Computed values

ZrPbO2Se (P4mm), +1% biaxial strain in the (100) plane; GLLB-SC (remark: doubtful); hole mass (harmonic mean over directions) 0.785 m_e
Zn6S5Se (P3m1); DFT-PBE; hole mass (harmonic mean over directions) 0.422 m_e